Q: What does HSE06 hybrid DFT give for MgGa2HfO6 (R3) (-1.2% uniaxial strain along [11-20])?
A: The calculated smallest direct gap is 5.470 eV.